Calculated properties

gas-phase dissociative electron attachment e⁻ + YH(vinyl)2 → Y(vinyl)2⁻ + H
functional: r2SCAN-D4//ωB97X-D3(BJ)
remark: not checked against measurements
0 K thermochemical limit for the reaction: 2.51 eV

Ca3Pd2 [R-3], after r2SCAN structural relaxation
functional: LAK + Boltzmann transport with a constant mean free path
remark: the same calculation in r2SCAN missed its lab check
nH(295 K) from the magnitude of the mean Hall coefficient: 19.6 ×10²² cm⁻³
μ_Hall/ℓ (T = 295 K, MFP ℓ in nm): 0.102 cm²/(V s)

zinc-blende boron arsenide, Ru_i center
functional: r2SCAN meta-GGA
remark: the spin is unsure; a lower state may be missing
number of unpaired electrons in the +1 charge state: 1
number of unpaired electrons in the 0 charge state: 2
number of unpaired electrons in the -1 charge state: 1
Ru local moment for q = +1 (PAW sphere): 0.59 Bohr magnetons
Ru local moment for q = 0 (PAW sphere): 1.05 Bohr magnetons
Ru local moment for q = -1 (PAW sphere): 0.54 Bohr magnetons

aqueous [Sn(C6H5N3)(OH)(H2O)2]⁺, seesaw, singlet, ligand bound by 1 ring N, protonated at ring N; ligand, in any protonation state: benzotriazole
functional: B3LYP-D4/C-PCM with 12 explicit outer waters
mean Sn–N_ring bond distance: 2.439 angstrom
average Sn–OH bond length: 2.109 angstrom
d_avg(Sn–OH₂): 2.479 angstrom
count of donated hydrogen bonds to outer-sphere water: 6
H-bond count with outer waters (solute as acceptor): 5

gaseous Hf(OiPr)4, name: tetraisopropoxohafnium
functional: B2GP-PLYP-D3(BJ)//ωB97X-D3(BJ)
remark: not checked against measurements
vertical ionisation energy (VIE): 9.19 eV
adiabatic ionisation energy: 8.73 eV

GaP (gallium phosphide), B_i center, most stable configuration on the diffusion path
functional: HSE06 hybrid DFT
remark: not checked against measurements
min eig(Pij), elastic dipole tensor, q = +1, EF − E_VBM = 0 (positive for expansion): 0.5 eV
elastic dipole P_mid (intermediate eigenvalue, positive for outward expansion of the crystal), charge +1, EF = VBM: 8.3 eV
highest elastic dipole principal value for the defect with charge +1, Fermi level at the top of the valence band (expansion positive): 17.9 eV

amorphous Si3N4 film surface with NH2 and NH site densities of 4.3 and 4.3 nm⁻², respectively, reaction [C4H11O3Si]* + Mo(CO)6 → [C4H11O3Si]Mo(CO)5* + CO at a full inhibitor layer of butyltrihydroxysilane (bound by Si(nBu)(OH)3 + NH2* → SiC4H11O3* + NH3; 3.4 per nm²), less one molecule per cell,, 1.16 nm² supercell, gas pressure 10 Pa
functional: transition-state theory on r2SCAN+rVV10
remark: not checked against measurements; an unconfirmed saddle; its edge-sharing tetrahedra may be unusually reactive; one patch of a glass that a learned potential made; the reference layer relaxed to a lower form; the separated products may be too high; the slab has a lower form; with estimated vibrations
log10(r_net / s⁻¹) per site at 150 °C, competing reactions neglected: -8.4
log10(r_net / s⁻¹) per site at 250 °C, competing reactions neglected: -7.0
log10(r_net / s⁻¹) per site at 350 °C, competing reactions neglected: -6.0

Mo (molybdenum) [Im-3m], [001]-oriented step edge on the (110) face, unreconstructed monolayer-high step modeled by a (750) vicinal slab with 13.3 Å terraces, at the Mo site having 8 neighbors within a radius of 3.25 Å
functional: GGA-PBEsol
atomic shift from the bulk-truncated position perpendicular to the vicinal plane (positive toward the vacuum): -0.19 angstrom
average bond length change relative to bulk: -3.4 %
centre of the occupied d band (εd − EF): -2.17 eV

hexafluorobutadiene adsorbed on α-cristobalite SiO2(101) with 4.9 Si-CH3 per nm², coverage 0.61 per nm², reacted: C5H3F6 (with CH3 from the surface, on Si)
functional: ωB97M-V//r2SCAN+rVV10
remark: not checked against measurements; other products may be lower
reactive adsorption energy relative to the gas-phase molecule (negative = exothermic): -1.17 eV

polar orthorhombic ZrO2 (space group Pca2_1) with 3.12% of the cations replaced by Lu and 3.12% by Ta, fully relaxed, one Zr30LuTaO64 SQS, uniform shift-across (SA) switching path through Pbcm, O passing through the cation planes
functional: r2SCAN+rVV10
mean anion displacement between the two polarization states, relative to the cations: 0.696 angstrom
effective anion charge averaged over the switching path: -2.02 e

adsorbate-free Ru(0001), C atom (in C5H7CuO2; bonded to 3 H and C; C-C 1.50 Å) of the adsorbed product of the step Cu(acac)2 → Cu(acac)* + acac*, at a coverage of 0.99/nm²
functional: r2SCAN ΔSCF on r2SCAN+rVV10 geometries
remark: not checked against measurements; the product may have lower forms
ΔBE(C 1s) vs. C bonded to 4 H in gas-phase CH4, after adding the work function Φ of the adsorbate-free surface: -0.78 eV
initial-state contribution to ΔCEBE(C 1s) w.r.t. C bonded to 4 H in an isolated CH4 molecule, with the work function φ of the adsorbate-free slab added: 2.09 eV
screening contribution to the C 1s binding energy shift with respect to C bound to 4 H in gaseous CH4, with the work function of the adsorbate-free surface added: -2.87 eV

non-crystalline In–Ga–Zn oxide with [In]:[Ga]:[Zn] = 2:1:2, H atom (neighbours Zn at 1.62 Å (which has 3 O), In at 2.06 Å (4 O); nearest O at 2.48 and 2.49 Å) at interstitial H (charge -1; as H on metal; nearest metals Zn at 1.6 Å, In at 2.1 Å, Zn at 2.5 Å, Ga at 2.5 Å and Zn at 3.2 Å)
functional: HSE06 on r2SCAN geometries
remark: such values missed their lab check, which had only other elements; a learned potential made the glass; usually not the lowest form at this charge; includes a lasting rearrangement of the glass
C_Q (e²qQ/h) of ²H: 0.063 MHz
electric field gradient asymmetry parameter: 0.29

amorphous InGaZnO4 of low density (5.53 g/cm³), O atom (bonded to 3 In and 1 Ga at 2.00 to 2.26 Å), defect-free, quenched sample 3
functional: r2SCAN meta-GGA
remark: such values missed their lab check; a learned potential made the glass
oxygen-17 quadrupolar coupling C_Q: -2.58 MHz
electric field gradient asymmetry parameter: 0.19

acetic acid on the clean TiN(100) surface, molecular adsorption, coverage 0.86 nm⁻²
functional: r2SCAN+rVV10
adsorbate charge state from Bader charge analysis (net charge, electron gain negative): -0.11 e
adsorbate-induced work function change: -0.39 eV

the reaction CH2CHCH* + O* → CH2CCH* + OH* on Cu(111)
functional: optB88-vdW//rev-vdW-DF2
remark: not checked against measurements
energy change of the surface reaction, each species adsorbed on its own: -0.16 eV

clean tungsten (110) surface, reaction HfCp(NMe2)3 → Hf(C5H5)(NMe2)2* + NMe2* (HfCp(NMe2)3 = (cyclopentadienyl)tris(dimethylamido)hafnium) at a full inhibitor layer of methanesulfonic acid (bound by MeSO3H → CH3SO3* + ½ H2; 6.1 per nm²), less one molecule per cell,, 1.48 nm² supercell
functional: rev-vdW-DF2//r2SCAN+rVV10
remark: not checked against measurements; a lower path may exist; from a constrained structure, not a true saddle; the inhibitors move aside, over an unknown barrier
transition-state energy relative to the separated reactants: 5.59 eV
reaction barrier from the adsorbed state: 6.30 eV
ΔETS, inhibited minus uninhibited surface, each at its best site: 7.97 eV